DFT results

With r2SCAN, we obtain for barium titanium zirconium oxide (Ba3Ti2ZrO9) [Cmmm, orthorhombic] a heat of formation of -3.51 eV/atom.